First-principles data

compound; symmetry; theory; formation energy [eV per atom]
Mn₂NaSbTe; #109; r2SCAN meta-GGA; -0.5
Ni₈H; #164; r2SCAN meta-GGA; 0.0
calcium selenogallate (CaGa₂Se₄); #9; r²SCAN+D3; -1.1
ZrNaS₂; #194; r2SCAN meta-GGA; -1.7
Mg3Pd; Fm-3m; GGA-PBE; -0.4
K4BeAs2; R-3m; r2SCAN meta-GGA; -0.6
monoclinic silver orthovanadate; -; r2SCAN meta-GGA; -1.2
GaSCl; #113; GGA-PBE; -0.9